Q: What does rVV10 give for MoO3-II (P21/m) (-0.75% uniaxial strain along [001])?
A: The lowest optical phonon frequency at Γ (imaginary shown as negative) is 93.53 cm⁻¹.

Task: estimate the DFT (r2SCAN) result for Ga3 Gd1 O6 (R3, no. 146) (+1.2% uniaxial strain along [0001]).
Answer: lowest optical phonon frequency at Γ (imaginary shown as negative) 126.2 cm⁻¹

Q: What does DFT (PBEsol) give for ordered In₀.₂₅Ga₀.₂₅Al₀.₅Sb (Pmm2, no. 25)?
A: The lowest optical phonon frequency at Γ (imaginary shown as negative) is 41.89 cm⁻¹, the directionally averaged lattice thermal conductivity κL at 300 K is 15.36 W/(m K) and the directionally averaged lattice thermal conductivity at 300 K without isotope scattering is 15.49 W/(m K).

Q: What does MACE-MPA-0 (machine-learned potential) give for In1 O1 Ti3 (Cmmm, no. 65)?
A: The lowest optical phonon frequency at Γ (imaginary shown as negative) is 41.28 cm⁻¹.

Task: estimate the vdW-DF2 result for Al1 W1 (Fd3̄m, no. 227).
Answer: lowest optical phonon frequency at Γ (imaginary shown as negative) 135.5 cm⁻¹

Task: estimate the PET-OMat-S (machine-learned potential) result for As1 Hg1 Sb1 (R3m, no. 160) (remark: doubtful: it relaxed to a cell whose proportions differ from the given one's by over 8%).
Answer: lowest optical phonon frequency at Γ (imaginary shown as negative) 32.54 cm⁻¹

Q: What does r2SCAN+rVV10 give for I2 O2 Pb2 Zn1 (C2/m, no. 12)?
A: The lowest optical phonon frequency at Γ (imaginary shown as negative) is 52.19 cm⁻¹.

Task: estimate the DFT (PBEsol) result for Ag1 Cd1 H6 Ir1 (F4̄3m, no. 216).
Answer: lowest optical phonon frequency at Γ (imaginary shown as negative) -372.4 cm⁻¹, direction-averaged optical dielectric constant 6.562, polarization-averaged long-wavelength refractive index 2.562 and birefringence Δn (ne − no) 0.000

Q: What does DFT (PBEsol) give for NiAl (P213)?
A: The lowest optical phonon frequency at Γ (imaginary shown as negative) is 159.7 cm⁻¹.

Q: What does MACE-MPA-0+D3(BJ) (machine-learned potential) give for ZnIn2SnN4 (I-42m)?
A: The lowest optical phonon frequency at Γ (imaginary shown as negative) is 121.4 cm⁻¹.

Q: What does PET-OMat-S (machine-learned potential) give for B1 Pd2 (Pnnm, no. 58) (+2% uniaxial strain along [001], other dimensions held)?
A: The lowest optical phonon frequency at Γ (imaginary shown as negative) is 65.27 cm⁻¹.

Q: What does DFT (PBEsol) give for Ag1 Au1 In3 Sn1 (Pmm2, no. 25)?
A: The lowest optical phonon frequency at Γ (imaginary shown as negative) is 50.52 cm⁻¹.